Computed values

1. c-BN, N-site F (FN), charge +2: DFT-PBEsol radial distance R of the 4 nearest B atoms from F 1.80 Å, stretching force constant between fluorine and each of its 4 nearest boron atoms -4.5 eV/Å²
2. cubic BAs (space group F-43m), F on As's site, charge +1, 1 unpaired electron, F relaxed off the site: DFT-HSE06 (remark: from a small supercell, whose images affect the defect strongly) d(F–B) for the nearest B atom among the neighbours of F and of its original site 1.42 Å, F–B stretching force constant for the nearest B among the neighbors of F and of its initial site 19.1 eV/Å², fluorine–boron separation (2nd–3rd closest B atoms neighbouring F or its initial position) 2.66 Å, F–B stretching force constant for the 2nd to 3rd nearest B atoms among the neighbors of F and of its initial site 0.1 eV/Å², distance r(F–B) to the 4th nearest B (counting atoms neighbouring F or its site before relaxation) 2.67 Å, k_stretch(F–B) for the 4th closest B to F among those adjacent to it or to its initial site 0.0 eV/Å²